In experiments on CdF2 (Fm-3m), the ionisation energy is 11.7 eV (photoemission threshold, UPS). PBEsol predicts that fluorite CdF2 (111) (9.5 Å slab) has an E_vac − E_VBM of 8.25 eV.